Simulation summary

DD-PBE0 on HSE06 geometries gives Mg_Si in diamond cubic Si (charge -1, spin 1/2, about C3v symmetry, nucleus: Si with 3 Si at 2.32 to 2.34 Å and 1 Mg at 2.51 Å, 4.17 Å from the atom with the most spin, mean of 3 alike) (remark: rough, as it's sensitive to the k-mesh; the isotropic part lacks core polarization) an isotropic hyperfine interaction with the ²⁹Si nucleus of -8.54 MHz and an anisotropic ²⁹Si hyperfine constant b (A∥ = a + 2b) of -4.01 MHz.